DFT results

r2SCAN+rVV10 gives a free-standing (100) film of 6 cation layers cut from antipolar orthorhombic (Pbca) ZrO2 (indexed on a 10.1 × 5.3 × 5.1 Å cell, with 4 H2O taken up on each face per 27 Å² cell) (remark: not checked against measurements) a mean Bader charge of H2O bound to no cations (at the surface) of 0.00 e.